First-principles data

According to DLPNO-CCSD(T)/CBS//B3LYP-D4 plus ωB97M-V/SMD solvation, the aqueous reaction CH3C(O)OOH + SiHF2(SiH3) → CH3COOH + SiF2(OH)(SiH3) (undissociated molecules at 1 mol/L in pure water, no explicit solvent) (remark: checked against only a few measurements) has a free energy of reaction ΔG_r (T = 25 °C) of -467.3 kJ/mol.